Computed values

We ran LAK on r²SCAN geometries on GaAlAs₂ in the P-4m2 structure with 3.12% substitution of Al by Be (3.4×10²⁰ cm⁻³) (ordered alloy, periodic array of neutral dopants, at the undoped r2SCAN lattice, no spin-orbit coupling) (remark: not checked against measurements) and found that its calculated host E_g without dopants is 1.812 eV.
When InN (space group P63mc) with 1.39% Sn occupancy of the In sites (4.5×10²⁰ Sn atoms per cm³) (periodic array of neutral dopants, at the undoped r2SCAN lattice, no spin-orbit coupling) is calculated with TASK on r²SCAN geometries (remark: not checked against measurements), the calculated host E_g without dopants is 0.585 eV.
When bulk ZnSe (F-43m) in which 3.12% of the zinc sites are occupied by lithium (impurity density 6.9×10²⁰ cm⁻³) (periodic array of neutral dopants, at the undoped r2SCAN lattice, no spin-orbit coupling) is calculated with LAK on r²SCAN geometries (remark: not checked against measurements), the calculated host E_g without dopants is 2.323 eV.
We ran r²SCAN on r²SCAN+rVV10 geometries on γ-InSe (R3m) with 3.12 at.% of the Se sublattice occupied by Cl (5.3×10^20 cm^-3) (bulk layered crystal, periodic array of neutral dopants, site beside 3 In (in its layer's upper half, along z), at the undoped r2SCAN+rVV10 lattice, no spin-orbit coupling) (remark: not checked against measurements) and found that its calculated host E_g without dopants is 0.809 eV.
We ran HSE06 on r²SCAN geometries on 4H-SiC (space group P6₃mc) in which S replaces 6.25% of the Si atoms (3.0×10²¹ cm⁻³) (periodic array of neutral dopants, site beside 4 C (quasi-cubic), at the undoped r2SCAN lattice, site symmetry m, no spin-orbit coupling) (remark: not checked against measurements) and found that its calculated host E_g without dopants is 3.137 eV.
We ran r2SCAN on ZnO (space group P63mc) with 1.39% Y occupancy of the Zn sites (5.9×10²⁰ Y atoms per cm³) (periodic array of neutral dopants, at the undoped r2SCAN lattice, no spin-orbit coupling) (remark: not checked against measurements) and found that its calculated host E_g without dopants is 1.232 eV.
When iodine-doped SnO₂ (P42/mnm) with [I_O] = 5.7×10²⁰ cm⁻³ (1.04% of that sublattice) (periodic array of neutral dopants, at the undoped r2SCAN lattice, site symmetry m, no spin-orbit coupling) is calculated with TASK on r²SCAN geometries (remark: not checked against measurements), the calculated host E_g without dopants is 2.654 eV.
We ran TASK on r²SCAN geometries on Pb-doped InGaZnO₄ (R3m, 6.25% of Ga sites, 7.7×10²⁰ cm⁻³) (crystal with Ga and Zn in separate layers, periodic array of neutral dopants, at the undoped r2SCAN lattice, no spin-orbit coupling) (remark: not checked against measurements) and found that its calculated host E_g without dopants is 2.672 eV and its calculated bandgap from the top of the filled bands to the bottom of the empty bands in the doped cell, on the sampled k-mesh is 0.425 eV.
When 3C-SiC (space group F-43m) doped with 1.5×10²¹ cm⁻³ Pb occupying 3.12% of the Si sites (periodic array of neutral dopants, at the undoped r2SCAN lattice, no spin-orbit coupling) is calculated with LAK on r²SCAN geometries (remark: not checked against measurements), the calculated host E_g without dopants is 2.134 eV and the calculated bandgap from the top of the filled bands to the bottom of the empty bands in the doped cell, on the sampled k-mesh is 2.111 eV.
When the 4H polytype of SiC (P6₃mc) in which oxygen occupies 1.56% of the carbon sites (7.6×10²⁰ dopants per cm³) (periodic array of neutral dopants, site beside 4 Si (quasi-cubic), at the undoped r2SCAN lattice, site symmetry m, no spin-orbit coupling) is calculated with TASK on r²SCAN geometries (remark: not checked against measurements), the calculated host E_g without dopants is 2.955 eV.
We ran HSE06 on r²SCAN geometries on 4H-SiC (P63mc) with Tl on 6.25% of the C sites (3.0×10²¹ cm⁻³) (periodic array of neutral dopants, site beside 4 Si (hexagonal), at the undoped r2SCAN lattice, site symmetry 3m, no spin-orbit coupling) (remark: not checked against measurements) and found that its calculated host E_g without dopants is 3.137 eV.
We ran r2SCAN on AlAs (F-43m) with Ge on 1.56% of the As sites (3.4×10²⁰ cm⁻³) (periodic array of neutral dopants, at the undoped r2SCAN lattice, no spin-orbit coupling) (remark: not checked against measurements) and found that its calculated host E_g without dopants is 1.808 eV.
When BP (F-43m) with Ge on 6.25% of the P sites (2.7×10²¹ cm⁻³) (periodic array of neutral dopants, at the undoped r2SCAN lattice, no spin-orbit coupling) is calculated with TASK on r²SCAN geometries (remark: not checked against measurements), the calculated host E_g without dopants is 1.481 eV.
We ran TASK on r²SCAN geometries on crystalline SiGe (F-43m) containing 6.25 Mg_Ge impurities per hundred Ge sites (1.5×10²¹ cm⁻³) (ordered alloy, periodic array of neutral dopants, at the undoped r2SCAN lattice, no spin-orbit coupling) (remark: not checked against measurements) and found that its calculated host E_g without dopants is 1.105 eV.
We ran r2SCAN on Sn_Mg-doped MgZnO₂ (Pmc21) at 6.25% site fraction, 1.3×10²¹ Sn/cm³ (ordered alloy, periodic array of neutral dopants, at the undoped r2SCAN lattice, no spin-orbit coupling) (remark: not checked against measurements) and found that its calculated host E_g without dopants is 2.658 eV and its calculated bandgap from the top of the filled bands to the bottom of the empty bands in the doped cell, on the sampled k-mesh is 1.686 eV.
We ran LAK on r²SCAN+rVV10 geometries on γ-InSe (R3m) with 3.12 at.% of the Se sublattice occupied by P (5.3×10^20 cm^-3) (bulk layered crystal, periodic array of neutral dopants, site beside 3 In (in its layer's lower half, along z), at the undoped r2SCAN+rVV10 lattice, site symmetry 3m, no spin-orbit coupling) (remark: not checked against measurements) and found that its calculated host E_g without dopants is 1.150 eV.